Calculated properties

- wurtzite GaAs (P63mc): r²SCAN+rVV10 DOS effective mass of electrons m$_{de}$ 0.09 mₑ, effective electron mass m$_n$* in the direction of lowest mass 0.08 mₑ, m*$_e$ along the heaviest axis 0.12 mₑ, CB to CB+1 separation ΔE at the CBM k-point 0.06 eV, m*$_{DOS}$,h 0.86 mₑ, hole effective mass in the lightest direction 0.46 mₑ [experimental value: GaAs (phase not stated): electron mass = 0.067 m_e (isotropic); GaAs (zinc blende, F-43m): hole mass = 0.5 m_e]
- InNbO3 (R3m): DFT (r2SCAN) DOS effective mass of electrons m$_{de}$ 4.61 mₑ, effective electron mass m$_n$* in the direction of lowest mass 1.62 mₑ, m*$_e$ along the heaviest axis 1.80 mₑ, CB to CB+1 separation ΔE at the CBM k-point 0.35 eV, m*$_{DOS}$,h 1.81 mₑ, hole effective mass in the lightest direction 0.52 mₑ
- orthorhombic InS (No. 58): DFT (r2SCAN) DOS effective mass of electrons m$_{de}$ 0.69 mₑ, effective electron mass m$_n$* in the direction of lowest mass 0.23 mₑ, m*$_e$ along the heaviest axis 0.75 mₑ, CB to CB+1 separation ΔE at the CBM k-point 0.89 eV, m*$_{DOS}$,h 1.06 mₑ, hole effective mass in the lightest direction 0.38 mₑ [experimental value: electron mass = 0.4 m_e (orthorhombic)]
- tetragonal MnHg$_2$MgTe$_4$ (No. 121): r²SCAN+rVV10 DOS effective mass of electrons m$_{de}$ 0.13 mₑ, effective electron mass m$_n$* in the direction of lowest mass 0.12 mₑ, m*$_e$ along the heaviest axis 0.19 mₑ, CB to CB+1 separation ΔE at the CBM k-point 0.57 eV, m*$_{DOS}$,h 1.68 mₑ, hole effective mass in the lightest direction 0.59 mₑ